DFT results

Within r2SCAN, an H atom (of a hydroxyl; nearest O at 0.970 and 2.75 Å; its O has In at 2.18 Å (which has 5 O), In at 2.23 Å (6 O), In at 2.52 Å (6 O)) at interstitial H (charge +1; as a hydroxyl; nearest metals In at 2.6 Å, In at 2.6 Å, In at 2.8 Å, Ga at 3.3 Å and In at 3.3 Å) in InGaZnO4 in the amorphous phase (remark: such values missed their lab check, which had only other elements; a learned potential made the glass) is found to have a ²H QCC (C_Q) of 0.292 MHz and a η_Q of 0.06.